When Bi vacancy in Ti2Ir2BiAs (Pm) (site 1a at 0.49 0 0.01) is calculated with HSE06 hybrid DFT, the ε(2-/3-) − E<sub>v</sub> is 0.87 eV and the E<sub>c</sub> − ε(2-/3-) is 0.37 eV.
When v<sub>S</sub> in Ir<sub>2</sub>GaBiS<sub>6</sub> (P2<sub>1</sub>/m, No. 11) (2e site (0.05, 0.25, 0.8)) is calculated with r2SCAN with HSE06 band edges (remark: further charges may be stable), the ε(0/2-) − E<sub>v</sub> is 0.90 eV and the E<sub>c</sub> − ε(0/2-) is 0.75 eV.
When Gd on W's site in WMoSe4 (P-6m2) is calculated with HSE06 hybrid DFT (remark: further charges may be stable; 4f levels left out), the ε(0/-) − E<sub>v</sub> is 0.46 eV and the E<sub>c</sub> − ε(0/-) is 0.96 eV.
When Mg on In's site in AgCd2InSe4 (I-42m) is calculated with HSE06 hybrid DFT, the ε(0/-) − E<sub>v</sub> is 0.07 eV and the E<sub>c</sub> − ε(0/-) is 1.13 eV.
When v<sub>I</sub> in Bi<sub>2</sub>DyO<sub>4</sub>I (P4/mmm, No. 123) is calculated with DD-RSH-CAM (remark: 4f levels left out), the ε(+/0) − E<sub>v</sub> is 2.60 eV and the E<sub>c</sub> − ε(+/0) is 0.00 eV.
When v<sub>P</sub> in ZnSiAsP (I2<sub>1</sub>2<sub>1</sub>2<sub>1</sub>, No. 24) is calculated with r2SCAN with HSE06 band edges, the ε(+/0) − E<sub>v</sub> is 0.71 eV, the E<sub>c</sub> − ε(+/0) is 1.10 eV, the ε(0/-) − E<sub>v</sub> is 1.06 eV and the E<sub>c</sub> − ε(0/-) is 0.75 eV.
We ran HSE06 hybrid DFT on Al<sub>Zr</sub> in TiZrBa<sub>2</sub>O<sub>6</sub> (Fm-3m, No. 225) and found that its ε(+/-) − E<sub>v</sub> is 1.16 eV and its E<sub>c</sub> − ε(+/-) is 2.70 eV.
When N<sub>S</sub> in Ca<sub>5</sub>SeS<sub>4</sub> (C2/m, No. 12) (4i Wyckoff site with reduced coordinates (0.2, 0, 0.3)) is calculated with r2SCAN with HSE06 band edges, the ε(2+/0) − E<sub>v</sub> is 0.50 eV, the E<sub>c</sub> − ε(2+/0) is 2.74 eV, the ε(0/-) − E<sub>v</sub> is 1.18 eV and the E<sub>c</sub> − ε(0/-) is 2.06 eV.
We ran r2SCAN with HSE06 band edges on Cl<sub>O</sub> in Cd<sub>3</sub>SiO<sub>5</sub> (P4/nmm, No. 129) (2c lattice site at (0.25, 0.25, 0.89) in reduced coordinates) (remark: further charges may be stable) and found that its ε(+/0) − E<sub>v</sub> is 2.50 eV and its E<sub>c</sub> − ε(+/0) is 0.02 eV.
We ran DD-RSH-CAM on Si on Ga's site in ZnGaAlO4 (Imma) and found that its ε(+/0) − E<sub>v</sub> is 6.73 eV and its E<sub>c</sub> − ε(+/0) is 0.05 eV.
We ran r2SCAN with HSE06 band edges on Se<sub>Ga</sub> in Ga<sub>2</sub>SiSe (I-42d, No. 122) and found that its ε(0/-) − E<sub>v</sub> is 0.52 eV and its E<sub>c</sub> − ε(0/-) is 1.24 eV.
We ran HSE06 hybrid DFT on H<sub>i</sub> in MgB<sub>7</sub> (Imma, No. 74) and found that its ε(+/-) − E<sub>v</sub> is 1.93 eV and its E<sub>c</sub> − ε(+/-) is 0.23 eV.
We ran HSE06 hybrid DFT on O<sub>i</sub> in double perovskite PtMgLa<sub>2</sub>O<sub>6</sub> (remark: further charges may be stable) and found that its ε(0/2-) − E<sub>v</sub> is 2.32 eV and its E<sub>c</sub> − ε(0/2-) is 1.58 eV.
We ran DD-RSH-CAM on Mg<sub>Ba</sub> in cubic double perovskite WMgBa<sub>2</sub>O<sub>6</sub> and found that its ε(2+/+) − E<sub>v</sub> is 1.16 eV, its E<sub>c</sub> − ε(2+/+) is 4.36 eV, its ε(+/0) − E<sub>v</sub> is 1.51 eV, its E<sub>c</sub> − ε(+/0) is 4.01 eV, its ε(0/-) − E<sub>v</sub> is 4.95 eV and its E<sub>c</sub> − ε(0/-) is 0.58 eV.
We ran HSE06 hybrid DFT on Li<sub>Mg</sub> in HgMgSe<sub>2</sub> (P-4m2, No. 115) and found that its ε(+/-) − E<sub>v</sub> is 0.42 eV and its E<sub>c</sub> − ε(+/-) is 1.09 eV.
We ran r2SCAN with HSE06 band edges on Fe<sub>Ga</sub> in AlGaN<sub>2</sub> (Pmc2<sub>1</sub>, No. 26) and found that its ε(2+/+) − E<sub>v</sub> is 0.24 eV, its E<sub>c</sub> − ε(2+/+) is 4.14 eV, its ε(+/0) − E<sub>v</sub> is 0.80 eV, its E<sub>c</sub> − ε(+/0) is 3.58 eV, its ε(0/-) − E<sub>v</sub> is 3.48 eV and its E<sub>c</sub> − ε(0/-) is 0.89 eV.
We ran r2SCAN meta-GGA on the Pt<sub>Si</sub>–Zn<sub>Si</sub> complex in Si and found that its ε(0/-) − E<sub>v</sub> is 0.73 eV.
We ran r2SCAN with HSE06 band edges on H<sub>i</sub> in orthorhombic W<sub>3</sub>Y<sub>2</sub>O<sub>12</sub> and found that its ε(+/-) − E<sub>v</sub> is 4.34 eV and its E<sub>c</sub> − ε(+/-) is 1.81 eV.
We ran r2SCAN with HSE06 band edges on v<sub>Sr</sub> in TaMgLaSrO<sub>6</sub> (Pc, No. 7) and found that its ε(-/2-) − E<sub>v</sub> is 1.46 eV and its E<sub>c</sub> − ε(-/2-) is 4.34 eV.
When B vacancy in BiB3O6 (Pca21) (site 4a at 0.0 0.82 0.08) is calculated with r2SCAN with HSE06 band edges (remark: further charges may be stable), the ε(-/3-) − E<sub>v</sub> is 1.60 eV and the E<sub>c</sub> − ε(-/3-) is 3.77 eV.
We ran HSE06 hybrid DFT on O<sub>N</sub> in Sn<sub>2</sub>Zn<sub>2</sub>As<sub>3</sub>N (C2, No. 5) and found that its ε(+/0) − E<sub>v</sub> is 0.28 eV and its E<sub>c</sub> − ε(+/0) is 0.00 eV.
When Mg<sub>Cu</sub> in wurtzite-kesterite ZnCu<sub>2</sub>SiS<sub>4</sub> (crystallographic site 2a located at 0, 0.15, 0) is calculated with HSE06 hybrid DFT, the ε(+/-) − E<sub>v</sub> is 2.62 eV and the E<sub>c</sub> − ε(+/-) is 0.44 eV.
When Se<sub>As</sub> in As<sub>2</sub>SeS<sub>2</sub> (P2<sub>1</sub>/c, No. 14) (4e site (0.05, 0.13, 0.28)) is calculated with r2SCAN+rVV10 with HSE06 band edges, the ε(+/0) − E<sub>v</sub> is 1.02 eV, the E<sub>c</sub> − ε(+/0) is 0.78 eV, the ε(0/-) − E<sub>v</sub> is 1.09 eV and the E<sub>c</sub> − ε(0/-) is 0.70 eV.
We ran r2SCAN with HSE06 band edges on a vacancy on the Cl sublattice in tetragonal ErBi2O4Cl (P4/mmm) (remark: 4f levels left out) and found that its ε(+/0) − E<sub>v</sub> is 2.44 eV and its E<sub>c</sub> − ε(+/0) is 0.01 eV.